- trigonal ordered Al0.5Ga0.5N (P3m1, #156), neutral point defect V_Ga (site 2 of 2), calculated in a cell of 32 atoms: GGA-PBEsol (remark: doubtful: the moment doesn't fit the electron count, so bands are partly filled on this k-mesh) total spin moment ms of the cell 1.439 μB, maximum spin magnetic moment on a single atom 0.346 μB
- monoclinic ordered RbCl0.8I0.2 (C2/m, #12), (100) surface, 13.6 Å slab: GGA-PBEsol electron affinity 1.11 eV
- orthorhombic Ti2ScN2 (Immm, #71): GGA-PBEsol minimum optical phonon frequency ω_min at the Γ point (imaginary modes negative) 238.2 cm⁻¹
- rhombohedral ZrMnY2S6 (R3, #146), neutral point defect S_i, 30-atom supercell, referenced to the pure elements: N12 (remark: doubtful: it includes the strain energy of another functional's geometry) E_form 0.51 eV
- NaAgV2O4F4 (P2/c), Pb substituting for Ag, 1 in 4: r²SCAN total spin moment ms of the cell 1 μB, maximum spin magnetic moment on a single atom 0.376 μB
- cubic CoIrW6 (Pm-3, #200): MS-B86bl density of states within about 0.4 eV of the Fermi energy 0.970 states/eV per atom, spin polarization near the Fermi level -6.22 %, maximum spin magnetic moment on a single atom 1.414 μB
- orthorhombic Pt2PdCdO6 (Cmmm, #65), point defect Hg_Cd, 1 out of 4: HSE03 theoretical width of the largest electronic gap close to EF 1.694 eV, theoretical electronic gap between occupied and empty levels 1.694 eV
- hexagonal Co6ScGe6 (P6/mmm, #191), (10-11) surface, 7.5 Å slab: GGA-PBEsol vacuum work function 4.92 eV
- tetragonal InCd6CuO8 (P-42m, #111), point defect Zn_Cd (site 3 of 3), 1 out of 12: PBEsol+DMFT largest long-lived d-shell local moment in the paramagnetic state 0.001 μB, largest instantaneous d-shell magnetic moment 0.169 μB
- tetragonal Zn3La2Ca (P4/mmm, #123), neutral point defect Zn_La, calculated in a cell of 24 atoms: r²SCAN average outward displacement of the defect's nearest neighbors -0.497 Å, largest displacement of a host atom 0.646 Å
- ZnInPSe (R3m): GGA-PBEsol lattice parameter a 4.090 Å, lattice parameter c 19.93 Å, density 5.007 g/cm3, mean NN distance 2.416 Å, mean interatomic distance between zinc and its 4 nearest neighbouring atoms 2.459 Å
- trigonal ThNa2P2 (P-3m1, #164), (10-11) surface, 10.1 Å slab: r2SCAN+D4+SOC ionization potential (IP) 3.57 eV